DFT results

| crystal | symmetry | system | theory | average nearest-neighbor distance [angstrom] | shortest Pb–X distance (X in the first shell) [angstrom] | maximum first-shell bond length around lead [angstrom] |
|---|---|---|---|---|---|---|
| Sn2Pb2S2TeSe | Pm | +2.4% uniaxial strain along [100], other dimensions held | r2SCAN+rVV10 | 2.761 | 2.851 | 3.667 |